r2SCAN ΔSCF run on indium zinc oxide (amorphous, 2 In per 1 Zn), nearest metal to an H on metal at an O vacancy holding two H (charge +2) (remark: not checked against measurements; a learned potential made the glass; some sites include a lasting rearrangement of the glass) finished: site-to-site variation (1σ) in the In 3d core-level shift across the 6 sites where the atom in question is In = 0.23 eV